Compound, Theory, Remark, Segregation energy from its most stable site in bulk Ru (negative if bound) [eV]
Zn diffusion along the (21-31) twin boundary in hcp Ru, RPBE, the same calculation in r2SCAN missed its lab check, -0.57